DFT results

When BaCrO4 (Pnma) is measured, the band gap is 2.6 eV. With HSE06, we obtain for barium chromate (BaCrO4) [I4_1/a, no. 88] a calculated band gap of 3.90 eV.

Calculations on Ca2Al2Se5 [P-3m1] with rev-vdW-DF2 yield a calculated band gap of 0.70 eV.